DFT results

Sc2CoZn (Fm-3m), double counting: fixed, bands: r2scan, kelvin: 600 / r2SCAN+DMFT at 600 K with a fixed double counting, paramagnetic, with an assumed rate for phonons (remark: with mostly assumed scattering) / resistivity at 600 K by DMFT 38 μΩ cm / Seebeck coefficient at 600 K by DMFT -8 μV/K
La2Zr2O5S2 (I4/mmm) / DFT-r2SCAN / bulk modulus 128 GPa
Bi2W3O12 (P21/c) / DFT-HSE06 / net moment 0.00 μB per atom
Fe3Ni13 (Im-3m) / DFT-r2SCAN / density 8.96 g/cm³ / energy above competing phases 10 meV/atom / cohesive energy 4.74 eV/atom / states at Fermi level 0.71 per eV per atom
Ti2VPd (P4/mmm), start: r²SCAN / G0W0@r2SCAN / lifetime of electrons at 2 eV by G0W0 5.0 fs / inelastic mean free path of electrons at 2 eV by G0W0 1.2 nm / lifetime of holes at 2 eV by G0W0 2.6 fs / inelastic mean free path of holes at 2 eV by G0W0 0.9 nm / inelastic mean free path of electrons at 5 eV by G0W0 0.6 nm
low-temperature tetragonal La2CoO4 / DFT-r2SCAN / shear modulus 35 GPa / Young's modulus 97 GPa
PbGe3 (P-4m2) / DFT-r2SCAN / bulk modulus 53 GPa
CaRhO3 (Cmcm) / DFT-r2SCAN / density 5.72 g/cm³ / energy above competing phases -24 meV/atom / cohesive energy 5.13 eV/atom / states at Fermi level 0.29 per eV per atom
Y2Te5 (Cmcm) / DFT-HSE06 / energy of formation -1.19 eV per atom
zircon-type thulium vanadate, temperature: 300, grain: 20, mass of: Tm, mass: 60.4 / Boltzmann equation in r2SCAN, with Tm's mass set to 60.4 / mean lattice thermal conductivity in grains of 20 nm at 300 K by the Boltzmann equation in r2SCAN, with one element's mass changed 5.03 W/(m K)
Y6As5S (C2/m) / r2SCAN with the coupling to phonons / Sommerfeld coefficient γ in r2SCAN 5.41 mJ/(mol K²)
Ruddlesden-Popper Sr3Hf2O7 (Cmc21) / DFT-r2SCAN / volume 14.6 Å³ per atom
wurtzite gallium antimonide (P63mc) / DFT-r2SCAN / density 5.52 g/cm³ / energy above competing phases 12 meV/atom / cohesive energy 2.92 eV/atom [experimental value: GaSb (F-43m): cohesive energy 2.96 eV per atom (heats of formation); GaSb (sphalerite, F-43m): density 5.619 g/cm³]
NaLuMgWO6 (P21), no spin / DFT-r2SCAN / calculated least direct gap 3.97 eV
Mg2CdTeSe2 (Cmc21) / the RPA on the rivals' mixture (on r2SCAN's orbitals) / energy above the rivals' mixture by the RPA 51 meV per atom
MgBe2Se3 (Cc) / strained cells' levels (r2SCAN, without spin-orbit coupling) / electrons' deformation potential 1.7 eV